Simulation summary

Q: What does r2SCAN give for KMnCrO4F [Pna2_1]?
A: The ρ_calc is 3.06 g/cm³, the signed distance to the hull of all other phases (positive above) is 88 meV atom⁻¹ and the cohesive energy (E_coh) is 4.73 eV atom⁻¹.

Task: estimate the r2SCAN+rVV10 result for Tb4FeCr3O12 [P2/m] (remark: 4f moments left out).
Answer: maximum local moment m_max 3.82 μB, magnetisation μ_0M 0.00 T and energy by which FM order is favored over the best competing order -37 meV per magnetic atom

Q: What does r2SCAN give for Al3SiP2ON7 [Pm]?
A: The signed distance to the hull of all other phases (positive above) is 33 meV atom⁻¹ and the cohesive energy (E_coh) is 5.52 eV atom⁻¹.

Task: estimate the r2SCAN+rVV10 result for HgTe3 [C2].
Answer: magnetic moment per atom 0.00 μB/atom

Q: What does r2SCAN give for the (100) surface plane of Cs2Co2PtTe6 [P2_1/c] (ISPIN = 1)?
A: The valence band maximum below the vacuum level is 0.81 eV.

Q: What does revTPSS give for Ca4Y2Pb2CO [P4/mmm]?
A: The formation enthalpy is -1.09 eV atom⁻¹.

Q: What does HSE06 give for GaAl3P4 [P-43m]?
A: The formation enthalpy is -0.68 eV atom⁻¹.

Q: What does r2SCAN+rVV10 give for the (11-23) surface plane of HfGe4S6 [R3c] (remark: perhaps lowered by a distortion)?
A: The surface energy γ is 0.22 J/m^2.